Relaxed structures from a DFT study of Fe on In's site near the interface of amorphous HfO2 on amorphous In3GaZn2O8

They can include metastable forms and reference structures, such as a clean host or a free molecule. Learned potentials proposed many of the starting structures, and made any amorphous part.

A periodic cell (FeGa20Hf80In59O320Zn40, net moment 5 μB), relaxed in HSE06:
520
Lattice="11 11 0 -11 11 0 0 0 26.6804" pbc="T T T"
O -5.797 14.366 0.052
In 1.75 20.157 0.222
O 4.314 5.856 0.322
In 1.683 9.244 0.269
O 4.166 16.717 0.361
O -5.959 11.004 0.502
O 4.886 11.076 0.581
Ga 0.825 4.035 0.75
O -7.47 8.275 0.748
O 3.459 8.316 0.727
Fe -1.3 12.469 0.671
Ga 0.562 14.882 0.792
In -1.366 1.814 0.945
O -0.5 5.363 0.945
O -0.616 16.315 0.885
O 0.574 18.549 0.987
O 0.398 7.755 1.099
Zn -5.975 12.799 1.154
Zn 4.926 12.91 1.166
O 0.566 13.078 1.218
O -4.002 5.288 1.433
Zn -4.086 7.355 1.39
Zn 6.914 7.456 1.43
O -3.561 9.722 1.449
O 7.408 9.655 1.435
O -3.967 16.391 1.39
O -2.154 7.342 1.566
O -2.09 18.38 1.581
In -1.389 9.375 1.783
In -1.428 20.415 1.793
O 0.588 2.521 1.886
In -9.138 11.846 1.939
O 0.686 21.065 1.855
O 1.923 5.009 1.964
In -6.083 9.519 1.95
In 4.796 9.534 1.979
O 0.72 10.136 1.963
In 3.648 6.53 2.117
Zn -5.23 15.111 2.061
In 3.735 17.558 2.146
Zn 7.188 11.44 2.187
Zn -3.722 11.488 2.27
O -1.689 11.471 2.316
In 1.791 11.927 2.307
In -2.129 5.266 2.373
Ga 0.705 6.406 2.371
Zn 5.891 15.123 2.447
O 1.421 15.555 2.382
In -2.17 16.261 2.382
Ga 0.688 17.32 2.356
O 9.224 11.407 2.484
O -7.486 13.067 2.456
O -4.498 13.314 2.454
O 6.397 13.282 2.528
O 3.495 13.154 2.551
O -1.838 3.202 2.778
O -5.567 7.621 2.782
O 5.366 7.642 2.757
O -7.907 10.312 2.929
O -1.67 14.311 2.939
O 3.099 10.381 3.057
O 2.099 18.176 3.233
Zn 3.04 3.778 3.268
O 4.618 5 3.348
O 2.09 7.279 3.266
O -5.221 10.726 3.523
O 5.798 10.705 3.522
Zn 3.014 14.771 3.502
O 4.548 16.028 3.455
O -0.542 6.018 3.659
In 1.505 9.148 3.73
O -0.532 17.023 3.698
In 1.521 20.112 3.669
O -0.797 9.178 3.895
Zn -6.835 11.77 3.862
Zn 4.279 11.836 3.877
Zn -3.222 13.557 3.918
O -0.743 20.091 3.887
In 0.002 3.311 3.989
Zn 7.744 13.41 3.97
In 0.027 14.774 4.121
O 0.688 12.522 4.154
O 0.658 1.25 4.287
O -3.133 5.639 4.251
O -3.108 16.668 4.285
In -1.001 11.276 4.4
In 9.933 11.101 4.535
In 5.768 6.535 4.623
In -5.204 6.593 4.7
In -1.772 7.437 4.68
In -1.809 18.428 4.699
O 1.846 3.954 4.751
O -3.729 8.118 4.9
O 7.235 8.113 4.865
O -2.952 11.726 4.859
O 8.007 11.674 4.961
O 1.911 14.858 5.099
In 6.599 9.948 5.33
In -4.339 9.985 5.291
O -7.539 12.322 5.507
O 3.495 12.371 5.498
O -1.187 3.674 5.631
O 3.837 6.877 5.655
O -9.17 9.207 5.712
O 1.823 9.156 5.747
O -3.892 14.127 5.682
O 7.068 14.094 5.691
O 3.853 17.927 5.687
Ga -2.9 4.649 5.848
O -1.161 14.845 5.776
Ga -2.916 15.706 5.918
In 2.595 5.243 6.202
In -9.477 12.135 6.245
In 1.547 12.487 6.178
O -6.249 9.738 6.295
O 4.694 9.733 6.309
O -4.69 5.499 6.376
O -0.235 11.199 6.412
In 2.66 16.328 6.381
O -4.705 16.52 6.363
Ga 3.356 8.431 6.518
Ga -7.63 8.499 6.523
O 10.666 11.015 6.53
O -1.114 7.99 6.551
O -1.131 18.94 6.577
Zn 0.293 9.284 6.917
Ga -6.734 11.424 6.916
Ga 4.206 11.418 6.922
In -3.338 12.458 6.901
Zn -5.486 14.602 6.874
Zn 5.523 14.592 6.93
In 7.612 12.42 6.963
Zn 0.327 20.151 6.983
O -3.529 10.403 7.167
O 7.413 10.359 7.211
O -2.163 5.337 7.42
O -5.409 12.585 7.375
O 5.549 12.566 7.408
O 3.822 4.241 7.484
O 1.025 5.515 7.471
O 1.022 16.609 7.546
O 3.868 15.269 7.601
O -2.267 16.359 7.56
In -0.422 3.979 7.656
In -0.427 15.074 7.755
O 0.848 2.251 7.911
Ga -1.841 7.071 7.923
O -8.27 11.275 7.889
O 2.683 11.375 7.903
O 0.861 13.365 7.955
Ga -1.879 18.097 7.986
O -1.922 2.303 8.066
O -1.915 13.325 8.073
Zn -4.617 6.058 8.189
Zn -4.605 17.049 8.188
O 2.866 8.114 8.271
O 2.854 19.127 8.255
In -0.629 11.646 8.522
In 10.311 11.569 8.567
O -3.456 7.576 8.722
O 7.506 7.596 8.769
O 0.472 9.806 8.816
O -4.674 15.072 8.816
O 6.363 15.083 8.836
O 0.488 20.756 8.868
Zn 1.478 6.743 8.955
In -3.945 9.696 9.06
In 7.016 9.693 9.11
Zn 1.483 17.774 9.051
O -0.586 7.029 9.274
O -0.613 18.04 9.326
Zn 5.423 12.317 9.422
Zn -5.559 12.355 9.396
Zn -8.875 12.946 9.356
Zn 2.169 12.947 9.358
In 4.296 4.473 9.53
In -8.365 9.804 9.52
In 2.617 9.818 9.495
O -5.968 10.416 9.542
O 4.976 10.394 9.585
In 4.353 15.472 9.639
In -2.957 3.343 9.747
O 9.045 10.038 9.738
O -1.945 10.059 9.71
O 7.294 12.213 9.72
O -3.703 12.254 9.736
O -0.961 4.238 9.776
O -5.705 6.428 9.848
O 5.271 6.409 9.833
In -2.983 14.356 9.757
O -0.97 15.252 9.83
O -7.016 13.46 9.876
O 4.012 13.459 9.924
O 2.653 5.666 10.236
Ga -0.494 8.824 10.228
O 2.683 16.677 10.284
Ga -0.501 19.812 10.276
O -0.57 1.2 10.515
O -0.552 12.216 10.499
O 1.319 8.069 10.674
O -8.685 11.458 10.729
O 2.326 11.454 10.741
O 1.321 19.042 10.729
Ga -1.195 5.912 10.763
Ga -1.218 16.92 10.814
In -3.971 7.077 10.983
In 6.995 7.068 10.999
In 3.775 7.195 11.101
O -4.345 9.092 11.134
O 1.648 2.969 11.174
O -2.981 5.279 11.164
In -7.197 7.199 11.154
O 6.623 9.088 11.167
In -2.445 11.577 11.234
O 1.665 13.977 11.204
O -3.005 16.275 11.177
O -1.83 7.674 11.311
In 8.536 11.576 11.256
O -1.858 18.673 11.357
O -7.411 9.167 11.513
Ga -5.821 10.151 11.508
In -0.387 3.033 11.578
O 3.55 9.144 11.568
Ga 5.137 10.131 11.555
In -0.377 14.032 11.592
O -2.486 2.704 11.756
Zn 0.765 11.388 11.836
O -2.472 13.705 11.768
Zn -10.234 11.385 11.85
In -7.438 12.924 11.915
In 3.564 12.922 11.942
O 4.039 4.068 12.102
In 2.032 4.79 12.094
O -0.196 9.698 12.069
O 4.065 15.086 12.106
In 2.04 15.795 12.127
O -0.2 20.691 12.098
O -0.126 5.233 12.152
O -5.578 11.892 12.215
O 5.422 11.883 12.236
O -0.122 16.245 12.185
O 5.392 6.759 12.544
O -5.573 6.76 12.553
In 1.334 8.334 12.758
In 1.308 19.316 12.802
Zn -2.953 4.219 12.892
Zn -2.96 15.203 12.906
O -2.926 10.708 13.015
O 8.068 10.706 13.033
O -0.182 1.518 13.148
In -1.865 8.803 13.075
In -1.884 19.804 13.108
O 2.58 6.593 13.16
O -0.163 12.513 13.153
O 2.613 17.608 13.182
Ga 4.968 5.101 13.263
Ga 4.995 16.109 13.28
O -8.394 12.004 13.547
O 2.623 12.01 13.573
O -5.792 9.866 13.663
O 5.203 9.859 13.686
O -0.29 7.496 13.84
O -4.618 15.095 13.794
O 6.399 15.089 13.803
O 1.226 3.931 13.936
O -0.308 18.492 13.878
Zn 5.861 8.047 13.989
Zn -5.113 8.069 13.98
O 1.236 14.938 13.964
O -3.255 7.756 14.097
O 7.722 7.75 14.114
Hf -4.633 11.42 14.201
Hf 6.36 11.416 14.219
Zn -7.621 10.374 14.324
Zn 3.371 10.368 14.341
O -1.802 4.602 14.404
Hf -0.026 5.587 14.358
O -1.812 15.599 14.419
Hf -0.035 16.578 14.385
O 2.232 8.772 14.641
Hf 1.187 2.036 14.674
O -8.766 8.773 14.659
Zn -1.207 11.729 14.694
Zn 9.784 11.738 14.695
Hf 1.192 13.03 14.69
O 4.314 5.305 14.999
O 4.322 16.301 15.01
O -5.793 12.923 15.085
O 5.207 12.923 15.103
Hf 3.122 7.002 15.335
Hf 3.139 17.997 15.347
O -10.512 10.954 15.384
O 0.499 10.958 15.399
O -2.921 11.449 15.385
O 8.076 11.447 15.395
Zn -2.711 6.719 15.567
Zn -2.718 17.713 15.577
O -0.561 2.443 15.654
O -6.104 7.981 15.662
O 4.883 7.978 15.682
O -0.558 13.443 15.654
O 1.482 5.904 15.81
Hf -5.187 14.898 15.765
Hf 5.823 14.889 15.776
O 1.483 16.927 15.827
O -0.991 5.953 16.243
O -5.131 10.767 16.18
O 5.869 10.772 16.2
O -8.542 13.375 16.221
O 2.467 13.372 16.237
O -7.881 10.721 16.282
O 3.125 10.712 16.301
O -0.999 16.949 16.262
Hf -1.746 3.872 16.424
O -4.041 5.442 16.383
O -3.524 13.805 16.378
O 7.486 13.803 16.387
Hf -1.751 14.858 16.437
O -4.057 16.448 16.384
Hf -9.631 9.743 16.664
Hf 1.374 9.737 16.684
Hf -6.655 12.213 16.839
Hf 4.34 12.211 16.859
O -3.364 7.929 17.063
O 7.631 7.938 17.068
O 2.465 7.825 17.243
Hf -5.189 8.933 17.197
Hf 5.804 8.936 17.21
Hf -3.22 11.916 17.311
Hf 7.779 11.913 17.321
O -6.342 14.383 17.333
O 2.502 18.834 17.276
O -0.207 8.288 17.378
O 4.67 14.391 17.351
O -0.203 19.292 17.378
O 0.133 4.107 17.59
Hf 0.65 6.417 17.634
O 0.138 15.109 17.595
O -1.537 10.685 17.669
O 9.467 10.684 17.665
Hf 0.642 17.419 17.651
Hf 2.01 3.307 17.903
Hf 2.012 14.311 17.915
O -2.366 4.653 18.211
O -1.753 13.08 18.228
O -2.372 15.651 18.212
O -1.761 2.072 18.253
Hf -1.961 8.806 18.333
O -5.064 12.266 18.32
O 5.938 12.272 18.338
Hf -3.922 17.015 18.349
Hf -1.965 19.809 18.338
Hf -3.921 6.017 18.351
O -5.695 7.382 18.419
O 5.31 7.395 18.448
O -6.509 9.887 18.522
O 4.498 9.895 18.542
O -3.785 10.018 18.515
O 7.219 10.027 18.535
O -9.714 10.671 18.467
O 1.287 10.669 18.486
O 2.183 5.172 18.702
O -7.643 12.883 18.676
O 3.36 12.89 18.692
O 2.181 16.177 18.714
O 0.891 2.131 19.121
O 0.897 13.133 19.126
Hf -0.517 0.562 19.227
Hf -0.518 11.564 19.232
O -5.039 15.807 19.316
O 5.982 15.809 19.349
Hf -0.951 3.67 19.427
Hf -7.399 8.135 19.361
Hf 3.644 8.15 19.432
Hf -5.769 13.993 19.445
Hf -0.95 14.668 19.433
O -0.308 5.871 19.499
O -2.647 7.182 19.495
Hf 5.233 13.996 19.458
O -0.319 16.866 19.501
O -2.649 18.185 19.489
O 1.524 7.715 19.748
O 1.486 18.709 19.732
O -0.977 9.482 19.98
Hf -5.113 10.687 20.022
Hf 5.886 10.715 20.042
O -0.992 20.492 19.999
Hf -8.5 11.666 20.082
Hf 2.482 11.694 20.116
O -4.172 13.45 20.487
O 6.806 13.423 20.53
Hf 1.537 5.767 20.627
Hf 1.516 16.768 20.632
O -1.168 1.934 20.709
O -2.296 4.48 20.726
O 3.63 6.544 20.67
O -8.283 9.696 20.721
O -6.487 12.023 20.725
O -1.169 12.936 20.688
O -2.302 15.495 20.709
O 3.613 17.574 20.655
O 2.708 9.725 20.757
O 4.494 12.035 20.75
O -5.923 9.02 20.904
O 5.056 9.044 20.93
O 0.487 3.983 21.024
O -10.356 11.179 20.995
O 0.623 11.179 21.019
Hf -1.697 6.317 21.133
O 0.459 14.991 21.052
Hf -1.702 17.33 21.126
Hf 0.709 9.062 21.165
O -6.698 14.673 21.169
O 4.275 14.683 21.154
Hf 0.708 20.068 21.177
O -3.68 10.625 21.369
O 7.308 10.641 21.401
O -8.693 12.913 21.716
O 2.269 12.931 21.751
O 0.115 6.948 21.875
O 0.1 17.978 21.872
Hf -3.517 14.485 21.981
Hf 7.48 14.47 22.011
Hf 0.329 2.142 22.068
O -2.981 7.553 22.094
Hf 0.276 13.136 22.131
O -2.963 18.601 22.079
Hf 4.378 16.493 22.218
Hf 4.377 5.475 22.258
O -4.611 5.172 22.424
O -4.605 16.195 22.381
O 2.253 5.585 22.532
O 2.248 16.624 22.524
Hf -7.095 9.101 22.58
Hf 3.878 9.161 22.623
Hf -2.821 9.472 22.63
Hf 8.223 9.509 22.645
O -0.801 9.338 22.73
Hf -6.843 13.125 22.66
Hf 4.109 13.176 22.686
O 1.949 8.542 22.822
O 1.963 19.543 22.801
O -0.766 20.403 22.789
O -2.161 16.351 23.044
O -2.156 5.318 23.067
O -6.809 10.994 23.118
O 4.121 11.085 23.159
O -4.798 13.287 23.196
O -2.053 13.566 23.193
O -2.138 2.587 23.298
O -6.198 7.338 23.269
O 4.779 7.377 23.257
O 6.167 13.342 23.28
O 4.023 15.071 23.639
O 0.617 0.663 23.716
O -6.928 15.012 23.68
O 0.398 3.224 23.814
Hf -3.752 6.544 23.812
Hf 1.341 6.825 23.811
O 0.575 11.667 23.778
Hf -3.746 17.568 23.77
Hf 1.327 17.853 23.804
O 0.424 14.222 23.858
O -3.75 8.606 24.247
O 7.296 8.627 24.241
O -2.378 10.833 24.197
O 8.61 10.882 24.263
Hf -1.291 15.173 24.504
Hf -1.32 4.195 24.564
Hf -0.467 10.143 24.599
Hf -3.427 12.648 24.582
O -7.772 12.79 24.584
Hf 7.513 12.673 24.677
O 3.202 12.937 24.68
Hf -0.472 21.242 24.68
O 3.766 9.209 24.823
O -0.057 5.859 24.907
O -7.262 9.151 24.853
O -4.861 11.185 24.93
O -0.101 16.898 24.872
O 5.73 5.818 24.987
O 2.819 6.285 25.026
O 6.119 11.168 24.991
O 2.797 17.3 25.017
O -5.242 5.812 25.072
Hf 1.169 1.899 25.249
O 0.578 8.427 25.219
O -3.133 14.535 25.238
O 0.594 19.498 25.207
Hf -6.88 11.071 25.255
Hf 4.075 11.143 25.286
Hf 1.105 12.831 25.427
O -3.005 3.471 25.504
O -2.564 6.183 25.464
O -2.61 17.245 25.472
Hf 3.849 4.387 25.64
Hf -6.526 7.349 25.61
Hf 4.485 7.423 25.582
Hf 3.693 15.279 25.597
Hf -3.69 9.863 26.04
Hf 7.326 9.854 26.027
O -0.699 13.986 26.128
O -0.156 0.576 26.182
O -0.42 3.119 26.206
O 2.153 3.521 26.248
O -1.725 9.068 26.172
O -0.286 11.375 26.168
O -1.668 20.129 26.217
Zn -4.321 4.605 26.328
Hf -0.968 7.076 26.346
O 2.263 11.18 26.317
O 1.939 14.647 26.256
Zn -4.132 15.795 26.25
Hf -0.97 18.084 26.349
O 6.052 8.31 26.523
O -8.628 11.23 26.507
O -2.972 11.951 26.538
O 5.153 14.221 26.48
O -4.951 8.291 26.569
O 7.942 11.941 26.653
